Q: What does r²SCAN+U+rVV10 give for Co5 Mg1 Ni1 O12 (space group P1, no. 1)?
A: The θCW is -80 K.

Q: What does DFT (r2SCAN) give for Ba2PdPtGa6 (space group R-3m)?
A: The reflection dip wavelength λ_dip is 510 nm and the R_min at the reflectivity dip is 55 %.

Task: estimate the DFT (r2SCAN) result for Ni6 P1 Si2 (space group P6̄2m, no. 189).
Answer: Ni 3d PDOS at EF (states/eV/Ni atom) 0.20, Si 3p PDOS at EF (states/eV/Si atom) 0.18 and P 3p PDOS at EF (states/eV/P atom) 0.14

Task: estimate the r²SCAN+rVV10 result for C₁₃H₁₀CdFNO₅ (space group P1̄, no. 2).
Answer: bulk modulus K 16 GPa

Q: What does DFT (r2SCAN) give for WIr2 (space group Pnma)?
A: The C44 is 204 GPa, the C55 is 202 GPa and the C66 is 214 GPa.

Q: What does r²SCAN+U+rVV10 give for Cd1 Cl6 Cr1 Cs1 (space group P312, no. 149)?
A: The volume is 31.1 Å3/atom.

Task: estimate the DFT (r2SCAN) result for Co1 Rh2 Ru1 (space group P4/mmm, no. 123).
Answer: unscreened Drude plasma frequency ħω_p 6.88 eV, unscreened plasma energy (minimum over polarisation directions) 5.89 eV, energy of the lowest-lying plasmon 9.27 eV, plasmonic figure of merit −ε′/ε″ at 633 nm 0.75, total solar absorptance of an opaque surface 22 % and light transmittance τv of a 10 nm layer 10 %

Q: What does DFT (r2SCAN) give for Ir1 Rh5 Y6 (space group Cmmm, no. 65)?
A: The unscreened Drude plasma frequency ħω_p is 4.08 eV, the unscreened plasma energy (minimum over polarisation directions) is 3.90 eV, the energy of the lowest-lying plasmon is 10.59 eV, the plasmonic figure of merit −ε′/ε″ at 633 nm is 0.61, the total solar absorptance of an opaque surface is 39 % and the light transmittance τv of a 10 nm layer is 47 %.